Simulation summary

## orthorhombic C8H20N2O2Sn (#41)
r2SCAN+rVV10 results
electron mass (along a): 1.3 m_e
electron mass (along c): 1.9 m_e
electron mass (along b): 2.1 m_e